{"formula": "Y3Ir2", "sg": "R-3c", "xc": "r2SCAN meta-GGA", "nearest-neighbour bond length d(Y–Ir) [angstrom]": 2.80}
{"formula": "Ba2La3Se6", "sg": "C2/m", "xc": "r2SCAN+rVV10", "nearest-neighbour bond length d(La–Se) [angstrom]": 3.03, "nearest-neighbour bond length d(Ba–Se) [angstrom]": 3.26}
{"formula": "Li2Mn5O10", "sg": "P-1", "xc": "r2SCAN+U", "nearest-neighbour bond length d(Mn–O) [angstrom]": 1.81, "nearest-neighbour bond length d(Li–O) [angstrom]": 1.90}
{"formula": "ZrFeCo", "sg": "Imma", "xc": "r2SCAN meta-GGA", "shortest Fe–Fe bond length [angstrom]": 2.45, "nearest-neighbour bond length d(Fe–Co) [angstrom]": 2.47, "nearest-neighbour bond length d(Zr–Fe) [angstrom]": 2.85}